{"compound": "Ag2ZnGeS4", "space_group": "Pc", "method": "HSE06", "calculated minimum direct energy gap [eV]": 2.28, "calculated band gap including spin-orbit coupling [eV]": 2.27, "observed": "Ag2ZnGeS4 (tetragonal, I-42m): band gap = 2.5 eV"}
{"compound": "MoSc2O6", "space_group": "P321, #150", "method": "HSE06", "calculated minimum direct energy gap [eV]": 3.79}
{"compound": "CuHgSeCl", "space_group": "Pbam", "method": "HSE06", "calculated minimum direct energy gap [eV]": 1.59, "calculated band gap including spin-orbit coupling [eV]": 1.61}
{"compound": "beta-TiAl2O5", "method": "PBE0", "calculated minimum direct energy gap [eV]": 5.88, "mass density [g/cm^3]": 3.74, "ΔE vs. competing phases [meV atom⁻¹]": 19, "observed": "density = 3.68 g/cm³ (theoretical full density)"}
{"compound": "Cd3ZnS4", "space_group": "P-43m", "method": "HSEsol", "calculated minimum direct energy gap [eV]": 2.26, "calculated band gap including spin-orbit coupling [eV]": 2.24, "mass density [g/cm^3]": 4.76, "ΔE vs. competing phases [meV atom⁻¹]": 12}
{"compound": "(C5H6N5)2Cl2·H2O", "space_group": "P2/c", "method": "HSE06+D3", "calculated minimum direct energy gap [eV]": 4.53, "mass density [g/cm^3]": 1.61, "ΔE vs. competing phases [meV atom⁻¹]": 120}
{"compound": "SnPbTe2", "space_group": "R-3m, #166", "method": "HSE06", "calculated minimum direct energy gap [eV]": 0.72}
{"compound": "orthorhombic GeS2", "space_group": "Fdd2, #43", "method": "HSE06+D3", "calculated minimum direct energy gap [eV]": 3.63, "calculated band gap including spin-orbit coupling [eV]": 3.56, "mass density [g/cm^3]": 3.09, "ΔE vs. competing phases [meV atom⁻¹]": 12, "observed": "density = 2.94 g/cm³ (orthorhombic, 287 K); GeS2 (amorphous): optical gap = 3.2 eV (298 K, approximate)"}
{"compound": "Zn2SrO3", "space_group": "Pmn21, #31", "method": "r²SCANh", "calculated minimum direct energy gap [eV]": 2.95, "mass density [g/cm^3]": 5.38, "ΔE vs. competing phases [meV atom⁻¹]": 78}
{"compound": "SnIn2ZnP4", "space_group": "I-4, #82", "method": "HSE06", "calculated minimum direct energy gap [eV]": 1.51}
{"compound": "K4BeAs2", "space_group": "R-3m", "method": "HSE06", "calculated minimum direct energy gap [eV]": 1.54, "mass density [g/cm^3]": 2.16, "ΔE vs. competing phases [meV atom⁻¹]": -54}
{"compound": "LaCO", "space_group": "C2/m, #12", "method": "HSE06", "calculated minimum direct energy gap [eV]": 4.33}